DFT results

## tetragonal RuRh<sub>2</sub>Al<sub>3</sub> in P4/mmm, #123
TM results
DOS within ~0.4 eV of E<sub>F</sub>: 0.300 states/eV per atom

## monoclinic CrPO<sub>5</sub> in Cc, #9, neutral oxygen vacancy (site 2 of 5), 28-atom supercell, referenced to the pure elements
GGA-PBEsol results
formation energy E<sub>f</sub>: 3.14 eV

## MgRh2Pt in P4/mmm, Pd substituting for Rh, 1 in 16
GGA-PBEsol results
substitution energy: -0.30 eV

## trigonal Pb<sub>2</sub>SnSTe<sub>2</sub> in P-3m1, #164
r²SCAN results
directionally averaged hole effective mass (harmonic mean): 0.106 m0

## rhombohedral Mg<sub>2</sub>Hf<sub>2</sub>Pt<sub>3</sub> in R3m, #160, magnesium-site silver (13-fold site), 1 of 8 replaced
GGA-PBEsol results
remark: doubtful
DOS within ~0.4 eV of E<sub>F</sub>: 0.414 states/eV per atom

## monoclinic Bi<sub>3</sub>SbTe<sub>6</sub> in P2<sub>1</sub>/m, #11
GGA-PBEsol results
computed lowest direct bandgap: 0.565 eV

## trigonal Sc<sub>3</sub>Ag<sub>4</sub>Ge<sub>2</sub> in P31m, #157, neutral germanium vacancy, 27-atom supercell, referenced to the pure elements
GGA-PBEsol results
formation energy E<sub>f</sub>: 2.50 eV

## rhombohedral KRuO<sub>3</sub> in R-3m, #166
r²SCAN results
ΔH<sub>f</sub>: -1.38 eV atom⁻¹

## tetragonal Li<sub>2</sub>LaAlO<sub>4</sub> in I-42m, #121, lithium-site cadmium, 1 of 8 replaced
WC results
remark: doubtful: it includes the strain energy of another functional's geometry
substitution energy: 4.62 eV

## RbAgH2Br4 in I222, (010) surface, 8.1 Å film
TASK results
E<sub>vac</sub> − E<sub>VBM</sub>: 6.42 eV

## tetragonal GeSe<sub>2</sub> in I-42d, #122, germanium-site scandium, 1 of 10 replaced
HSE results
computed widest DOS gap near the Fermi level E<sub>F</sub>: 2.297 eV
computed E<sub>gap</sub> (HOMO-LUMO): 0.000 eV
net magnetic moment of the simulation cell (spin only): 0.999 Bohr magnetons
largest on-site spin moment: 0.087 Bohr magnetons
experiment: undoped GeSe2 (amorphous): optical gap = 2.2 eV (optical absorption)

## orthorhombic Si<sub>3</sub>GeC<sub>2</sub> in Cmc2<sub>1</sub>, #36
HSE results
electron effective mass m*: 0.29 m0